Computed values

HSE06 on r2SCAN geometries run on a-InGaZnO (In:Ga:Zn = 1:3:2), O atom (bonded to 1 In, 2 Ga and 1 Zn at 1.83 to 2.52 Å), undefected host, quenched structure no. 8 (remark: such values missed their lab check; a learned potential made the glass) finished: ¹⁷O quadrupolar coupling constant C_Q = -2.36 MHz
rev-vdW-DF2//r2SCAN+rVV10 run on bare Au(100) following iodine adsorption, 11.9 × 10¹⁴ cm⁻² I added, removal of one surface atom as AuI(g), lateral cell area of 1.34 nm² (remark: not checked against measurements; a lower structure may exist; a rebuilt layer, which a real surface needn't reach; an upper bound) finished: energy required for removal at the least strongly held site found, any ligands being taken from the surface = 2.40 eV
ωB97X-D3(BJ) run on gas-phase abstraction NbH3Cp2 + NH2 → NbH2Cp2 + NH3 finished: molar activation entropy from infinitely separated reactants along the doublet reaction path at 1 bar and 298 K = -123.4 J/(mol K), change in zero-point energy on going from the free reactants to the doublet transition state = 5.8 kJ/mol
RPBE ΔSCF on r2SCAN+rVV10 geometries run on Ru(0001), with a quarter layer of O in hcp hollows (2×2), F atom (bonded to C, and to Ru of the surface) of intact adsorbed CH2F2, coverage 0.99 per nm² (remark: its lab check passed, but had no case like this) finished: F 1s binding energy (referenced to the Fermi level, calibrated to one measured line) = 686.77 eV
r2SCAN run on cubic C (carbon) (Fd-3m, no. 227), C vacancy next to a substitutional Be atom (V_{C}–Be_{C}), most stable geometry for each charge state finished: algebraically smallest eigenvalue of Pij, the elastic dipole tensor, in the -2 charge state with EF at the valence-band edge (positive if the crystal expands) = -13.2 eV, intermediate principal value of the force dipole tensor (elastic dipole, positive for dilation of the crystal) in the -2 charge state, EF at the valence band top = 14.1 eV, maximum principal elastic dipole, charge -2, EF − E_VBM = 0 (positive for expansion) = 14.1 eV
r2SCAN run on GaSb (F-43m) with C on 6.25% of the Sb sites (1.1×10²¹ cm⁻³), periodic array of neutral dopants, at the undoped r2SCAN+rVV10 lattice, no spin-orbit coupling (remark: not checked against measurements) finished: ΔEC on doping, lowest sublevel of the split edge = -0.443 eV, unfolding weight of the lowest-energy CBM sublevel = 80 %, shift with doping of the next-to-lowest level of the split conduction band minimum (CBM) = 1.484 eV, spectral weight carried by the second-lowest level arising from the conduction-band-edge splitting = 10 %
HSE06-D3(BJ)//r2SCAN+rVV10 with a CCSD(T) cluster correction run on Si0.5Ge0.5(100)-(2×1), with one Cl on each dimer atom, etch step Cl(g) → Cl (on its neighbour Si), with none of the surface's bonds parted (the first reaction of Cl• near the Si-Si back bond of (*Ge)(*GeCl)(*Si)SiCl), 1.22 nm² cell (remark: not checked against measurements; one random arrangement of the alloy; without the halogen atom's spin-orbit coupling) finished: adsorption energy before reaction (negative if bound) = -0.19 eV
HSE06 (relaxed in HSE06) run on interstitial H in non-crystalline Sn-Zn oxide of metal ratio Sn:Zn = 1:2, model 5 (154 atoms/cell) (remark: a learned potential made the glass; not checked against measurements; the RPA puts such levels lower in energy) finished: thermodynamic transition level (+1/-1) below EC (most favorable site per charge state, only hydride configurations at q = -1) = -0.70 eV, trap depth below EC of the (+1/-1) level, with the energetically preferred site taken for each charge = -0.04 eV
rev-vdW-DF2 run on the reaction Al(CH3CH(CH2)CH3)F2* → AlF2* + CH3CH(CH2)CH3* on Al/Ru-terminated RuAl(110) (remark: this method missed its lab check) finished: activation energy from the adsorbed reactant = 0.11 eV, transition-state energy relative to the gas-phase reactant = -1.79 eV
ωB97M-V/SMD//B3LYP-D4 run on the aqueous cleavage of the Al-N bond of Al(OH)2(H2O)-NHAl(OH)2(H2O) (a cluster model of AlN) by water (helped by NH3), 3 further explicit waters, etchant at 1 mol/L, hydrolysis (remark: this method missed its lab check; includes the metal's uptake of water; the metal may hold too few waters; forms with a further bridge, which can be much lower, were left out) finished: Eel(TS) − ΣE_el(isolated reactants) for Al–N cleavage = -62.9 kJ/mol
TASK run on near-interface V_O–F complex for SiO2 on Si0.75Ge0.25(001) pseudomorphically strained to Si, 0.4 Å deep in a-SiO2, measured from interface 1 (remark: one site in one model; shallow levels aren't counted; its depth differs with its charge) finished: stable charge state at the VBM of Si0.75Ge0.25 = 1 e, equilibrium charge state with EF at the conduction band edge of Si0.75Ge0.25 = -1 e
one-shot HSE06 on r2SCAN+rVV10 orbitals and geometries run on isolated slab of 4 cation layers cleaved from bulk brookite TiO2 parallel to (210), orientation given for a 9.2 × 5.4 × 5.1 Å bulk cell, each surface carrying 7 adsorbed H2O per 73 Å² (remark: this method missed its lab check; some molecules are loosely bound and turn easily; sensitive to the arrangement of H; the k-mesh can miss a band edge) finished: average bulk-referenced IP of the two surfaces = 7.44 eV
r2SCAN ΔSCF on r2SCAN+rVV10 geometries run on hydroxylated α-Al2O3(0001), with 15.3 bridging OH per nm², N atom (in a molecule with no bond to the surface; bonded to 2 C and W; one of 2 alike) of intact adsorbed W(NtBu)2(NMe2)2, coverage 0.73 per nm² (remark: not checked against measurements) finished: ΔBE(N 1s) relative to N coordinated to 2 C and one W in gaseous W(NtBu)2(NMe2)2 = -0.69 eV, initial-state part of the N 1s shift (relative to N bonded to 2 C and W in gaseous W(NtBu)2(NMe2)2) = 0.02 eV, final-state (screening) part of the N 1s shift (relative to N bonded to 2 C and W in gaseous W(NtBu)2(NMe2)2) = -0.71 eV
r2SCAN run on amorphous GaZnO_x (Ga/Zn = 1/5), Zn atom (bonded to 4 O; 3.91 Å from the defect) at an O vacancy with one H 2.6 Å away (charge -1; as H on metal; the missing O was bonded to 1 Ga and 2 Zn; the metals nearest to the vacant site are Zn at 1.4 Å, Zn at 1.5 Å, Zn at 1.8 Å, Ga at 2.5 Å and Zn at 2.9 Å) (remark: not checked against measurements; a learned potential made the glass; it may ionize in a larger cell; metals trap two of the electrons, and in HSE06 such forms are almost never as stable as charge +1; without the cell's charged background, about 0.2 eV higher per unit of positive charge; with the core hole its sign may differ) finished: initial-state ΔBE(Zn 1s) vs. the Zn mean in the defect-free film = 0.09 eV, Zn 1s binding energy shift in the initial-state approximation, relative to the same atom without the defect = 0.02 eV
r2SCAN run on wurtzite aluminum nitride (P63mc, no. 186), N self-interstitial next to Sc incorporated on the Al sublattice (N_{i}–Sc_{Al}), charge +2, C1 but nearly Cs symmetry, atom: the defect's N, with 1 N, 1 Al and 1 Sc as neighbours finished: largest eigenvalue of the on-site force-constant matrix (all other atoms held fixed) = 92.1 eV/Å², middle eigenvalue of the on-site force-constant matrix with all other atoms held fixed = 7.87 eV/Å², on-site IFC (softest axis, other atoms fixed) = 2.68 eV/Å²
r2SCAN+rVV10 run on monoclinic HfO2(001) hydroxylated to 7.6 bridged OH groups/nm², F atom (bonded to Hf of the surface) of reacted ClF3 (split into ClF2 (on Hf and O) and F (on Hf)), adsorbed at a surface density of 0.95 × 10¹⁴ per cm² (remark: other products may be lower) finished: F–Hf bond length to the surface = 1.98 Å, z − z(top heavy atom of the adsorbate-free surface) = 0.8 Å
LC-ωPBE run on SiO2/Si(110), Si dangling bond (backed by three Si, a centre of the Pb family) near the interface, 0.8 Å into the Si from interface 2, total charge 0, reaction: Si• + H2 → Si-H + H (remark: one path at one site in one model; the same calculation in HSE06 missed its lab check) finished: reaction energy from isolated reactants to isolated products = 1.08 eV
G0W0@ωB97X-D3(BJ)//ωB97X-D3(BJ) run on gaseous Ni(CO)3(PH3), name: tricarbonyl(phosphine)nickel (remark: not checked against measurements) finished: ionisation energy of occupied level 1, counted from the highest, degenerate levels grouped = 8.0 eV, ionisation energy of occupied level 2, counted from the highest, degenerate levels grouped = 8.0 eV, ionisation energy of occupied level 3, counted from the highest, degenerate levels grouped = 9.0 eV, ionisation energy of occupied level 4, counted from the highest, degenerate levels grouped = 11.8 eV, ionisation energy of occupied level 5, counted from the highest, degenerate levels grouped = 14.3 eV, ionisation energy of occupied level 6, counted from the highest, degenerate levels grouped = 14.6 eV
ωB97M-V/SMD//B3LYP-D4 run on third intermediate in the aqueous cleavage of the Si-O bond of SiF3-OZr(OH)3 (a cluster model of a silicate of Zr) by HF, 3 further explicit waters, etchant at 1 mol/L, associative path; at this point: adduct finished: Si-O Wiberg bond order (bond to the leaving group) = 0.49, net atomic charge of the silicon centre from intrinsic atomic orbitals = 1.99 e, IAO charge on the leaving O = -0.84 e
LAK on r2SCAN geometries run on non-crystalline InGaZnO4 formed by cooling at 3 kelvin per picosecond, O atom (bonded to 1 In and 3 Zn; 3.12 Å from the defect) at an O vacancy holding two H (charge 0; as two H on metals; the missing O was bonded to 2 In and 2 Zn; nearest metals In at 2.0 Å, Zn at 2.0 Å, Zn at 2.2 Å, In at 2.7 Å and Ga at 3.3 Å) (remark: such values missed their lab check; a learned potential made the glass; the sign means little, as η is near 1) finished: ¹⁷O quadrupolar coupling constant C_Q = -2.37 MHz
PBEsol on rescaled r2SCAN geometries run on orthorhombic NiSi (nickel monosilicide) (Pnma, no. 62), interstitial-substitutional H-O pair, with O replacing Ni and displaced from the ideal lattice site,, MnP structure, 96-atom host supercell (remark: not checked against measurements; may include binding to the vacancy beside O; only an order of magnitude, with no vibrational entropy) finished: equilibrium log₁₀[c_pair/(c1 c2)] in dilute solution at 100 °C (c1 and c2 for unpaired atoms, all concentrations per host atom) = 6.0, equilibrium log₁₀[c_pair/(c1 c2)] in dilute solution at 400 °C (c1 and c2 for unpaired atoms, all concentrations per host atom) = 3.7
HSE06 ΔSCF on r2SCAN geometries run on amorphous InGaO_x (In/Ga = 1/1), O atom (neighbours Ga at 2.01 Å (which has 5 O), In at 2.16 Å (5 O), In at 2.24 Å (4 O), In at 2.34 Å (6 O); 2.62 Å from the defect) at an O vacancy (charge +2; the missing O was bonded to 2 In and 1 Ga; nearest metals In at 2.3 Å, In at 2.4 Å, Ga at 3.3 Å, In at 3.4 Å and In at 3.6 Å) (remark: not checked against measurements; a learned potential made the glass; without the cell's charged background, about 0.2 eV higher per unit of positive charge) finished: O 1s chemical shift in binding energy, referenced to the average of all O sites in the defect-free film = 0.87 eV
HSE06 on r2SCAN geometries run on amorphous In-Zn oxide (In:Zn = 2:1), In atom (bonded to 5 O; to 6 O without the defect; 2.10 Å from the defect) at an O vacancy (charge +2; the missing O was bonded to 3 In; nearest metals In at 2.1 Å, In at 2.5 Å, In at 2.8 Å, Zn at 3.0 Å and Zn at 3.3 Å) (remark: such values missed their lab check, which had only other elements; a learned potential made the glass; includes a lasting rearrangement of the glass) finished: ¹¹⁵In NMR quadrupolar coupling parameter C_Q = -227 MHz
PBEsol on HSE06 geometries run on monoclinic zirconia (P21/c, no. 14), O vacancy next to Nb incorporated on the Zr sublattice (V_{O}–Nb_{Zr}), q = 0, S = 1/2, 4-fold coordinated O site with a mean Zr–O distance of 2.21 Å, approximate C1 symmetry finished: net unpaired spin on all niobium atoms combined = 0.63 electrons, net unpaired spin on all oxygen atoms combined = 0.23 electrons, net unpaired spin on all zirconium atoms combined = 0.14 electrons
rev-vdW-DF2 run on Ni at the CSL interface of Cu(111) with two graphene layers, one solute atom per 0.66 nm², matched at 12:13 surface cells, rotated by 16.1°, graphene strained by -1.5% and -1.5% (remark: not checked against measurements; an idealized interface, with no sites tried inside the graphene) finished: solute segregation energy to the lowest-energy site from a substitutional site in bulk Cu (negative if bound) = 0.01 eV
ωB97X-D3(BJ) run on NbCl5···CH3CH2OH precursor complex on the gas-phase protolysis pathway to Nb(CH3CH2O)Cl4 + HCl, singlet state finished: length of the Nb–Cl bond that is cleaved in the reaction = 2.34 Å, Mayer bond index of the Nb-Cl bond that the reaction cleaves = 1.05, length of the H–O bond that is cleaved in the reaction = 0.97 Å, Mayer bond index of the H-O bond that the reaction cleaves = 0.93, d(Nb–O) for the bond formed by the reaction = 2.28 Å, Nb-O MBO (bond formed on reaction) = 0.31
r2SCAN+rVV10 run on non-crystalline GeSe, reaction Ge-Ge + H2 → Ge-H + H-Ge of one molecule with one Ge-Ge bond, site-averaged over 3 representative bonds (remark: barely checked against measurements; a learned potential made the glass; probably about 0.2 eV too low, to judge by coupled cluster on molecules; many such bonds gave no path; a higher saddle may lie on the way) finished: activation energy relative to the molecule's lowest-energy state next to the bond = 1.15 eV
r2SCAN+rVV10 on rescaled r2SCAN geometries run on cubic RuSi (ruthenium monosilicide) (Pm-3m, no. 221), Br bound to the Ru vacancy, Br coordinated by 8 Si and 4 Ru, vacancy formation energy included, Br from HBr releasing H2, removed Ru referenced to elemental Ru (remark: not checked against measurements) finished: E_sol (no ZPE) = 8.31 eV, solution energy E_sol with r²SCAN ZPE = 8.31 eV
HSE06 ΔSCF run on SiO2 on 4H-SiC(11-20), Si atom (bonded to 4 C at 1.87 to 1.93 Å; 3.0 Å from the defect's centre; 3.8 Å into the 4H-SiC from the interface) at a Si vacancy (charge +1; spin moment 1 μB; 2.2 Å into the 4H-SiC from the interface) in a stack (remark: atoms' shifts narrowly missed their lab check; one small model of the interface; the mean of any spin-split line; includes a wider rearrangement of the stack; atoms move off their sites; the frozen core made Si's shifts 12% too large in test molecules) finished: Si 2p CLS vs. the mean BE inside defect-free 4H-SiC = 0.48 eV
HSE06 on r2SCAN+rVV10 geometries run on polar orthorhombic (Pca21) ZrO2 with La on 6.25% of the cation sites and F on 3.12% of the anion sites, stress-free, one quasi-random Zr30La2O62F2 cell, uniform polarization reversal with oxygen crossing the cation planes, through Pbcm finished: calculated band gap Eg (at the transition state) = 5.4 eV
RPBE run on a perfect crystal of bcc Mo, pulled normal to (431) at 0 K with the lateral lattice held and no shear, in its smallest cell, which allows no slip, tension positive finished: normal stress at 18% strain = 36.3 GPa, normal stress at 21% strain = 38.1 GPa, normal stress at 24% strain = 39.2 GPa, normal stress at 27% strain = 39.8 GPa, normal stress at 30% strain = 40.0 GPa, normal stress at 30.75% strain = 40.0 GPa
r2SCAN run on tetragonal strontium titanate, O vacancy next to Al incorporated on the Ti sublattice (V_{O}–Al_{Ti}), q = +1, on O with 2×Ti at 1.96 Å and 4×Sr at 2.76 Å (remark: such values missed their lab check, which had only other elements) finished: initial-state Sr 3d core-level shift (CLS) in binding energy vs. pristine bulk, mean over 4 atoms 3.0 Å from the defect centre = -0.16 eV, Ti 2p binding energy shift relative to defect-free bulk in the initial-state approximation (single atom 3.2 Å from the defect centre) = -0.44 eV, Sr 3d binding energy shift relative to defect-free bulk in the initial-state approximation (single atom 3.9 Å from the defect centre) = 0.06 eV